DFT results

Compound; Space group; System; Method; Result
Zr2W3Ni; C2; at 8 GPa; DFT-r2SCAN; density of states N(E) averaged over approximately E_F ± 0.2 eV 0.892 states/eV per atom
SnBeS2; R-3m; at 1.5 GPa; r²SCAN+rVV10; density of states N(E) averaged over approximately E_F ± 0.2 eV 0.147 states/eV per atom
α-Zn2V2O7; C2/c; -; HSE12s; computed direct gap E_g,dir 4.397 eV
TiMoTaC3; P3m1; -; HSEsol; computed band gap E_g 0.00 eV